Ga2Se (P-1)
functional: r2SCAN+rVV10
D_calc: 5.33 g cm⁻³
energy above the convex hull of competing phases: 48 meV/atom
cohesion energy: 3.32 eV atom⁻¹
DOS(E_F): 0.12 per eV per atom
experiment: Ga2Se (phase not stated): density 5.02 g/cm³

ZrTi3Mn3Fe3Si2 (P3m1)
functional: DFT-r2SCAN
D_calc: 6.33 g cm⁻³
cohesion energy: 4.81 eV atom⁻¹
DOS(E_F): 0.408 per eV per atom

Au2WSiTe5 (R3m)
functional: r2SCAN+rVV10
D_calc: 8.07 g cm⁻³
energy above the convex hull of competing phases: 67 meV/atom
cohesion energy: 3.76 eV atom⁻¹

strontium carbide SrC3 (P-1)
functional: r2SCAN+rVV10
D_calc: 3.57 g cm⁻³
energy above the convex hull of competing phases: 30 meV/atom
cohesion energy: 6.37 eV atom⁻¹
DOS(E_F): 0.10 per eV per atom

gadolinium iron boride GdFe3B2 (P6/mmm)
functional: DFT-r2SCAN
D_calc: 8.26 g cm⁻³
energy above the convex hull of competing phases: 90 meV/atom
cohesion energy: 5.27 eV atom⁻¹
DOS(E_F): 0.49 per eV per atom

CaSn(CO3)2 (Pc)
functional: DFT-r2SCAN
D_calc: 3.51 g cm⁻³
cohesion energy: 5.66 eV atom⁻¹

magnesium carbide MgC (R-3m)
functional: r2SCAN+rVV10
D_calc: 1.93 g cm⁻³
energy above the convex hull of competing phases: 49 meV/atom
cohesion energy: 4.71 eV atom⁻¹
DOS(E_F): 0.22 per eV per atom

Ti-W-Ni compound TiW2Ni (P4/nmm), non-spin-polarized
functional: DFT-r2SCAN
D_calc: 13.50 g cm⁻³
cohesion energy: 6.50 eV atom⁻¹
DOS(E_F): 0.518 per eV per atom